rev-vdW-DF2 run on CH3CH2CHCH2 adsorbed on Rh(100) finished: change in zero-point vibrational energy (ZPVE) upon adsorption = -0.05 eV, q_ads (Bader) = -0.09 e, Δφ on adsorption at 1.16 nm² per adsorbate = -0.61 eV, highest harmonic wavenumber of the adsorbate = 3015 cm⁻¹
rev-vdW-DF2 run on Ti(CH3)2Cp2 adsorbed on N/Ti-terminated TiN(100) finished: change in zero-point vibrational energy (ZPVE) upon adsorption = 0.01 eV, q_ads (Bader) = -0.22 e, Δφ on adsorption at 1.34 nm² per adsorbate = -0.29 eV, highest harmonic wavenumber of the adsorbate = 3163 cm⁻¹